## ordered WS0.5Se1.5 [#8]
r2SCAN-L results
calculated energy gap: 1.0 eV

## CdSnZn2Te4 [I-4]
DFT (LDA) results
cell volume per atom: 32 Å³ per atom

## YAu2SnAl [#129]
MS-B86bl results
refractive index at 589 nm: 3.171
refractive index at 193 nm: 0.991
imaginary refractive index (193 nm): 1.853

## Na3Ca3Sb2Bi [#189]
DFT-HSE06 results
formation energy per atom: -0.8 eV/atom